r²SCAN, of the electrons alone, at long wavelengths predicts that quartz-type BAsO4 has a refraction index of 1.752 and a refractive index anisotropy (Δn) of 0.036. In experiments on BAsO4 (tetragonal, I-4), the refractive index is 1.68 (at 589 nm). HSE06 gives Ba3ONBr (P3m1) a theoretical smallest direct band-gap energy Eg,dir of 1.94 eV.